self-trapped holes (a peroxide at charge +2) in amorphous InGaZnO4 of low density (5.53 g/cm³), on atoms within a few Å of an O site at the top of the valence band, originally bonded to Ga at 2.00 Å, Zn at 2.06 Å, In at 2.08 Å, In at 2.16 Å
functional: HSE06 (relaxed in HSE06)
remark: a learned potential made the glass; not checked against measurements, and a related check on crystals missed; one site in one model; includes a lasting rearrangement of the glass; a lower form of another sort isn't counted
effective correlation energy U: -0.22 eV

amorphous HfO₂ surface with an OH density of 6.7 nm⁻², tetrakis(dimethylamido)hafnium adsorbed on a full inhibitor layer of methoxytrimethylsilane (bound by SiMe3(OMe) + H* → SiC3H9* + CH4O; 2.5 per nm²), 1.19 nm² surface unit cell, gas-phase pressure of 10 Pa
functional: transition-state theory on optB88-vdW//r2SCAN+rVV10
remark: not checked against measurements; one patch of a glass that a learned potential made; with estimated vibrations
base-10 logarithm of the equilibrium fractional coverage of the intact adsorbate at 250 °C, without reactions: -4.9

α-quartz SiO₂ (P3₂21), Pt-for-Si substitution
functional: DD-RSH-CAM
remark: spin-orbit coupling matters here, and is left out; less sure for a partly filled d or f shell; the host's gap may be too wide
(1+/0) charge transition level above the VBM: 2.81 eV
donor ionization energy (1+/0): 8.11 eV
acceptor ionization energy (0/1−): 5.18 eV
(0/1−) charge transition level below the CBM: 5.74 eV
(1−/2−) charge transition level above the VBM: 7.43 eV
(1−/2−) charge transition level below the CBM: 3.49 eV

SiH2(NHtBu)2 adsorbed on bare Si(100), with buckled dimers (p(2×2)), coverage 0.42 per nm², reacted: split into SiC8H21N2 (on Si) and H (on Si), 1 Si-H bond opened
functional: HSE06-D3//r2SCAN+rVV10
remark: the same calculation in r2SCAN+rVV10 missed its lab check; other products may be lower
energy change on reactive adsorption of the gas-phase molecule (negative if exothermic): -3.59 eV